Computed values

Within DFT-PBE, RbCaCo4P4 (P4/mmm) is found to have a lattice constant a of 3.704 Å and a lattice constant c of 12.47 Å.
TmYFe4Ge4 (P4/mmm) was studied in DFT-PBE, where its lattice constant a equals 3.958 Å and its lattice constant c equals 10.20 Å.
Sc$_{3}$In$_{2}$AlN$_{6}$ (P3m1) ((0001)-plane biaxial strain: +0.75%) was studied in DFT-PBEsol, where its lattice constant a equals 3.187 Å, its lattice constant c equals 15.42 Å, its density equals 5.822 g/cm³, its mean distance to the nearest neighbour equals 2.226 Å, its shortest distance from N to its first shell of neighbours equals 2.136 Å and its longest distance from N to its first shell of neighbours equals 2.328 Å.
HfZrSi$_{2}$O$_{8}$ (I$\bar{4}$m2) was studied in DFT-PBE, where its lattice constant a equals 6.661 Å, its lattice constant c equals 6.019 Å, its density equals 5.644 g/cm³, its mean distance to the nearest neighbour equals 1.723 Å, its shortest distance from Zr to its first shell of neighbours equals 2.149 Å and its longest distance from Zr to its first shell of neighbours equals 2.284 Å.
Within DFT-PBEsol, ScAlN2 (R3m) (-0.75% biaxial strain in the (10-10) plane) is found to have a lattice constant a of 3.258 Å, a lattice constant c of 16.06 Å, a density of 3.396 g/cm³, a mean distance to the nearest neighbour of 1.940 Å, a shortest distance from N to its first shell of neighbours of 1.887 Å and a longest distance from N to its first shell of neighbours of 2.111 Å.
MgZnSSe (Pmm2) was studied in DFT-PBE, where its lattice constant a equals 4.017 Å, its lattice constant b equals 4.052 Å, its lattice constant c equals 5.724 Å, its density equals 3.577 g/cm³ and its mean distance to the nearest neighbour equals 2.433 Å.
SnGe$_{3}$O$_{8}$ (P2) ([001] axis strained uniaxially by -2%) was studied in DFT-PBEsol, where its lattice constant a equals 4.477 Å, its lattice constant b equals 5.473 Å, its lattice constant c equals 4.813 Å, its density equals 6.543 g/cm³, its mean distance to the nearest neighbour equals 1.877 Å and its shortest distance from O to its first shell of neighbours equals 1.842 Å.
Sr$_{2}$CoWS$_{6}$ (Fm$\bar{3}$m) (4 GPa) was studied in DFT-PBE, where its lattice constant a equals 9.259 Å, its density equals 5.108 g/cm³, its mean distance to the nearest neighbour equals 2.482 Å, its shortest distance from S to its first shell of neighbours equals 2.274 Å, its longest distance from S to its first shell of neighbours equals 2.356 Å and its change in volume equals -4.823 %.